DFT results

[PET-MAD-S 1.6 (machine-learned potential)] Zn2Cd2Pd2TiHf (Pmm2), 1 + 1 superlattice (remark: doubtful): compression modulus = 114 GPa
[PBE] MoNbSSe3 (Pmm2) (remark: doubtful: it includes the strain energy of another functional's geometry): E_f = -0.82 eV atom⁻¹
[PBEsol] In2Al2AsP2Sb (Pm): mean In–neighbor distance (4 nearest neighbors) = 2.621 Å
[PBE+D3(BJ)] Ge2P2Te, sheet, two layers, parallel, P over P: unit-cell edge length a = 3.598 Å, nearest-neighbor distance averaged over all atoms = 2.379 Å, vertical distance between the top and bottom atoms = 19.00 Å, spacing d between monolayer centers in the bilayer = 10.85 Å
[PBE] TiCoSi (Pnma): electronic density of states near the Fermi level (within about 0.4 eV) = 0.758 states/eV per atom
[PBEsol] PbBr2, sheet, two layers, parallel, Br over Pb: calculated direct band gap = 2.696 eV
[PBEsol] Ag2Na2TeSe (P4mm), 1 + 1 superlattice: mean atomic volume = 23.0 Å³/atom
[WC] MoS2, sheet, two layers, turned 180°, S over Mo: calculated band gap = 1.17 eV
[PET-OMat-S (machine-learned potential)] ZnAgCo2 (C2/m): mean atomic volume = 13.4 Å³/atom
[AM05] NbTiSiGe (Pmm2): electronic density of states near the Fermi level (within about 0.4 eV) = 0.576 states/eV per atom
[PBE] PtPdGeSi (Pmn2_1), 2 + 2 superlattice: electronic density of states near the Fermi level (within about 0.4 eV) = 0.259 states/eV per atom
[EAM (force field)] NiPdCoFe (R3m): mean atomic volume = 12.3 Å³/atom
[LDA (VWN)] NbTaAsP (Imm2), 1 + 1 superlattice: electronic density of states near the Fermi level (within about 0.4 eV) = 0.227 states/eV per atom
[PBE+D3(BJ)] Bi2S3, sheet, two layers, parallel, S over S: unit-cell edge length a = 3.993 Å, nearest-neighbor distance averaged over all atoms = 2.775 Å, vertical distance between the top and bottom atoms = 16.78 Å, spacing d between monolayer centers in the bilayer = 10.13 Å
[PBE+D3(BJ)] InTlK2O2Se2 (Pmm2), 1 + 1 superlattice: mean atomic volume = 26.7 Å³/atom
[r²SCAN] Bi2Se2Te, sheet, two layers, turned 180°, Se over Te: calculated band gap = 1.15 eV
[PBEsol] BiAg2Ba2As (P-6m2), 1 + 1 superlattice: theoretical density = 7.285 g/cm^3, nearest-neighbor distance averaged over all atoms = 2.992 Å, unit-cell edge length a = 4.760 Å, lattice constant c = 8.997 Å, mean As–neighbor distance (3 nearest neighbors) = 2.748 Å, mean Bi–neighbor distance (3 nearest neighbors) = 2.748 Å
[r2SCAN+D3(BJ)] HgPbTe2, sheet, two layers, parallel, Te over a hollow: calculated direct band gap = 0.656 eV
[PBE+D3(BJ)] SnZrSe4 (P2/m): theoretical density = 5.784 g/cm^3, nearest-neighbor distance averaged over all atoms = 2.697 Å, unit-cell edge length a = 5.974 Å, unit-cell parameter b = 3.772 Å, lattice constant c = 6.705 Å, lattice angle β of the conventional cell = 92.20 °
[PBE] WCo2Al (P4/mmm): theoretical density = 10.78 g/cm^3, nearest-neighbor distance averaged over all atoms = 2.550 Å, unit-cell edge length a = 4.314 Å, lattice constant c = 2.722 Å, mean W–neighbor distance (8 nearest neighbors) = 2.550 Å
[PBEsol] AlGaCO (P3m1) (remark: doubtful): electronic density of states near the Fermi level (within about 0.4 eV) = 0.108 states/eV per atom
[PBE] CuAu-ordered GaSb0.5As0.5 (P-4m2), 1 + 1 superlattice: mean atomic volume = 26.9 Å³/atom
[HSE06@PBE] WSeTe, sheet, two layers, parallel, Te over Se: calculated band gap = 1.33 eV
[PBE] RhCo (P4/mmm), 1 + 1 superlattice: E_f = 0.08 eV atom⁻¹
[r²SCAN] SnSe2, sheet, two layers, turned 180°, Se over Se: ionization potential (IP) = 6.26 eV
[HSE06@PBE] MoTe2, sheet (remark: doubtful: the step to a band edge, which was taken from another method's bands, may not hold here): calculated direct band gap = 1.650 eV
[PBE] Sn4CuAgCo2 (P2/m): E_f = 0.11 eV atom⁻¹
[LDA] Ta3Nb3C2N4 (Pmm2), 2 + 2 superlattice: electronic density of states near the Fermi level (within about 0.4 eV) = 0.365 states/eV per atom
[r²SCAN] Ni3Sn2Sb2 (Cm): calculated band gap = 0.00 eV
[PBEsol] AlScBi2O6 (R3), 2 + 2 superlattice: E_f = -2.32 eV atom⁻¹
[rSCAN] 4H-Ag (remark: doubtful): electronic density of states near the Fermi level (within about 0.4 eV) = 0.264 states/eV per atom
[PBEsol] InSe, sheet, two layers, turned 180°, Se over a hollow: ionization potential (IP) = 5.45 eV